Calculated properties

the gas-phase reaction MoCl5 + Si(OH)(CH3)(OSiH3)2 → Mo(OSi(CH3)(OSiH3)2)Cl4 + HCl, second reactant: a molecular model of a silanol beside a methyl; surface modeled: a low-k organosilicate / ωB97X-D3(BJ) / activation entropy at 298 K and 1 bar relative to the separated reactants on the doublet surface: -221.7 J/(mol K) / ZPE contribution to ΔH‡ relative to the separated reactants on the doublet surface: -7.3 kJ/mol
clean (001) surface of C54-TiSi2, dicarbonyl(methylcyclopentadienyl)(nitrosyl)molybdenum adsorbed, 1.57 nm² slab cell, gas phase at 10 Pa / transition-state theory on r2SCAN+rVV10 (remark: not checked against measurements; the adsorbed molecule has a nearly broken bond; the slab has a lower form) / log10(θ) at adsorption-desorption equilibrium for the intact molecule, 250 °C, reactions ignored: 0.0
perovskite SrTiO3 with 1 Zn for Sr in 4 formula units, stress-free, space group Pm, pseudocubic axes a ≤ b ≤ c / r2SCAN+rVV10 (remark: not checked against measurements; the cell is polar, so this may be a frozen ferroelectric's response; omits the quantum motion that keeps real SrTiO3 non-polar; includes local shifts around the defects) / polarization P from ionic displacements and formal charges: 41.7 μC/cm²
the reaction SiH2CH3* → CH3* + SiH2* on Sc/Si-terminated ScSi(010) (axes c < a < b) / harmonic transition-state theory on RPBE//rev-vdW-DF2 (remark: the program warned about an electronic state) / log10 k_fwd (s⁻¹) at 200 °C: 2.2 / log10 k_fwd (s⁻¹) at 300 °C: 3.8 / log10 k_fwd (s⁻¹) at 400 °C: 5.0 / log10 of the site-normalized backward rate constant in s⁻¹ at unit coverages, 300 °C: 5.3